DFT results

With MACE-MPA-0+D3(BJ) (machine-learned potential), we obtain for Ba2BiSb3O8 (space group Cm) a maximum phonon frequency at Γ (simulation cell) of 696.1 1/cm and a mixing energy relative to BaBi2O4 and BaSb2O4 in the C2/m structure of -2.995 meV per atom.

Calculations on ScNi9Ge2 (space group P4/mmm) with DFT (PBEsol) yield a density of states within about 0.4 eV of the Fermi energy of 0.797 states/eV per atom.